First-principles data

- interstitial O2 molecule in a-InGaZnO of composition In:Ga:Zn = 1:3:6, charge state 0, triplet O2, neither O atom bonded to a metal: r2SCAN meta-GGA (remark: a learned potential made the glass) r(O–O) 1.205 Å, highest harmonic vibrational frequency of the defect atoms (host fixed) 1603 cm-1, mean q_Bader of that O -0.03 e
- an interstitial O2 molecule in amorphous In-Ga-Zn oxide (In:Ga:Zn = 1:3:2), charge 0, as a triplet O2 molecule, with O bonded to no metal, and O bonded to no metal: r2SCAN meta-GGA (remark: a learned potential made the glass) r(O–O) 1.203 Å, highest harmonic vibrational frequency of the defect atoms (host fixed) 1589 cm-1, mean q_Bader of that O -0.06 e
- an interstitial O2 molecule in amorphous In-Ga-Zn oxide (In:Ga:Zn = 5:1:6), charge 0, as a triplet O2 molecule, with O bonded to Zn at 2.27 Å, and O bonded to no metal: r2SCAN meta-GGA (remark: a learned potential made the glass) r(O–O) 1.232 Å, highest harmonic vibrational frequency of the defect atoms (host fixed) 1377 cm-1, mean q_Bader of that O -0.12 e
- an interstitial O2 molecule in amorphous Ga2O3, charge -2, as a peroxide ion, with O bonded to Ga at 1.92 Å, Ga at 2.07 Å, and O bonded to Ga at 2.02 Å, Ga at 2.04 Å: r2SCAN meta-GGA (remark: a learned potential made the glass) r(O–O) 1.461 Å, highest harmonic vibrational frequency of the defect atoms (host fixed) 922 cm-1, mean q_Bader of that O -0.71 e
- interstitial O2 molecule in a-InGaZnO of composition In:Ga:Zn = 2:1:1, charge state 0, triplet O2, neither O atom bonded to a metal: r2SCAN meta-GGA (remark: a learned potential made the glass) r(O–O) 1.206 Å, highest harmonic vibrational frequency of the defect atoms (host fixed) 1590 cm-1, mean q_Bader of that O -0.03 e
- an interstitial O2 molecule in amorphous In-Ga oxide (In:Ga = 1:2), charge -1, as a superoxide ion, with O bonded to Ga at 2.18 Å, Ga at 2.27 Å, and O bonded to Ga at 2.09 Å: r2SCAN meta-GGA (remark: a learned potential made the glass) r(O–O) 1.317 Å, highest harmonic vibrational frequency of the defect atoms (host fixed) 1172 cm-1, mean q_Bader of that O -0.41 e
- interstitial molecular O2 in low-density amorphous InGaZnO4 (ρ = 5.53 g/cm³), charge -1, as a superoxide ion, with O bonded to Zn at 2.17 Å, and O bonded to Zn at 2.01 Å: r2SCAN meta-GGA (remark: a learned potential made the glass; in a larger cell the conduction band may take its electrons) r(O–O) 1.330 Å, highest harmonic vibrational frequency of the defect atoms (host fixed) 1170 cm-1, mean q_Bader of that O -0.41 e
- peroxide state of self-trapped holes (charge +2) in amorphous In-Ga oxide with cation ratio In:Ga = 2:1, charge +2, as a peroxide ion, with O bonded to Ga at 1.90 Å, Ga at 1.99 Å, and O bonded to In at 2.26 Å, In at 2.34 Å: r2SCAN meta-GGA (remark: a learned potential made the glass) r(O–O) 1.490 Å, highest harmonic vibrational frequency of the defect atoms (host fixed) 858 cm-1, mean q_Bader of that O -0.72 e